Calculated properties

PET-MAD corrected by r2SCAN, by classical dynamics gives cubic perovskite cesium calcium hydride (element: H, temperature: 600, vacancies: 2) an activation energy for H diffusion with 2% H vacancies from MD with a DFT-corrected potential of 0.58 eV.